Calculated properties

HSE run on UAg3O4 [I4/mmm, No. 139] finished: magnetic moment per atom = 0.12 μ_B/atom
r²SCAN run on W2TaTiSi2 [Fmm2, No. 42] finished: EPC constant λ = 0.693, average distance an electron travels between collisions at 300 K = 2.672 nm
HSE run on RuNb2 [P-3m1, No. 164] finished: C33 = 352.7 GPa, C44 = 136.3 GPa, isotropic Poisson ratio (VRH) = 0.305, longitudinal sound speed in the polycrystalline material = 6.241 km s⁻¹, S-wave velocity of the polycrystalline material = 3.307 km s⁻¹, elastic Debye temperature θ_D = 435.5 K
HSE run on Y2Sc3In2N7 [R3m], -1.5% biaxial strain in the (0001) plane finished: lowest Γ-point phonon frequency excluding acoustic modes (imaginary reported as negative) = 66.79 1/cm
SevenNet-0 (machine-learned potential) run on TiGe [Pnma, No. 62] finished: average volume per atom = 16.1 Å³ per atom
r2SCAN+rVV10 run on SnZnLa2 [Pmm2, No. 25] finished: average volume per atom = 28.4 Å³ per atom
MS1 run on SnPdZr [P63mc, No. 186] finished: DOS near E_F (about ±0.2 eV) = 0.263 states/eV per atom, relative energy E_rel (reference: F-43m structure) = 71.11 meV/atom
GGA-PBEsol run on BaB2PbO6 [R-3] finished: average volume per atom = 13.6 Å³ per atom
optB88-vdW run on AlWTi [Cmcm, No. 63], lattice parameters set to VWAl values finished: calculated VBM–CBM gap = 0.00 eV
HSE run on CoPt3Ni4 [P4/mmm] (remark: doubtful: it relaxed to a cell whose proportions differ from the given one's by over 8%) finished: lowest Γ-point phonon frequency excluding acoustic modes (imaginary reported as negative) = -282.1 1/cm
RS-DDH run on ZnBaF4 [Cmcm, No. 63] finished: calculated lowest direct bandgap = 9.265 eV
PET-OMat-S+D3(BJ) (machine-learned potential) run on Ag2HgSiTe4 [I-42m, No. 121] finished: lowest Γ-point phonon frequency excluding acoustic modes (imaginary reported as negative) = 17.20 1/cm, average lattice thermal conductivity at 300 K = 0.462 W/(m K), lattice thermal conductivity perpendicular to the c axis at 300 K = 0.463 W/(m K), κ_L along the c axis at 300 K = 0.460 W/(m K), orientation-averaged phonon thermal conductivity at 300 K for isotopically pure material = 0.463 W/(m K)
DFT-LDA run on rock salt ZnO [Fm-3m, No. 225] finished: ΔE relative to the ZB phase = 113.3 meV/atom
rVV10 run on AuS2Br [C2221] (remark: without LO-TO splitting) finished: ω_max(Γ) = 595 1/cm
r²SCAN run on ordered ZnSe0.5S0.5 [Cm, No. 8] finished: average volume per atom = 21.1 Å³ per atom
GGA-PBEsol run on Zn2FeMnY4C2 [I4/mmm, No. 139] finished: average volume per atom = 17.5 Å³ per atom
optB88-vdW run on Ag3YMg2 [P4/mmm, No. 123] finished: average volume per atom = 20.0 Å³ per atom
GGA-PBEsol run on VZr5N6 [P-3m1, No. 164] (remark: not the ground state; doubtful) finished: lowest Γ-point phonon frequency excluding acoustic modes (imaginary reported as negative) = 97.93 1/cm
HSE run on AlAuS2 [P2/c, No. 13], under uniaxial strain of +2.25% in the [001] direction, other dimensions fixed finished: calculated VBM–CBM gap = 1.52 eV
r²SCAN run on CaZnSn [P63mc] finished: calculated VBM–CBM gap = 0.00 eV
GGA-PBEsol run on HgBeS2 [R3m, No. 160] finished: average volume per atom = 19.3 Å³ per atom
r2SCANh run on In6PSb5 [C222, No. 21] finished: average volume per atom = 33.1 Å³ per atom
HSE06+D3 run on BiTeF [P3m1] finished: calculated lowest direct bandgap = 1.819 eV
rVV10 run on Bi2BaTe4 [R-3m, No. 166] finished: C13 = 25.42 GPa, C33 = 45.45 GPa, C44 = 27.08 GPa, isotropic Poisson ratio (VRH) = 0.272